Simulation summary

PBE predicts that Cl1 H2 Lu1 O2 (space group P2_1/m) has a ΔH_f of -2.0 eV per atom. HSEsol predicts that Ag2 Ba1 Se2 (space group P-3m1) has a ΔH_f of -1.0 eV per atom. r²SCAN predicts that Be2 H6 Mg1 (space group I-42d) has a ΔH_f of -0.1 eV per atom. r2SCAN+U predicts that Cr1 Ga1 O6 V2 (space group R3) has a ΔH_f of -2.4 eV per atom. PBEsol gives Ag2 F7 K1 (space group C2) a ΔH_f of -1.4 eV per atom. r2SCAN+rVV10 gives F8 Sn1 Ti1 (space group P2/c) a ΔH_f of -3.1 eV per atom. r²SCAN gives Be2 Pd1 Pt1 (space group P4/mmm) a ΔH_f of -0.7 eV per atom. HSE06 gives Ba4Sr2Ta2O11 (space group I4/m) a ΔH_f of -2.9 eV per atom.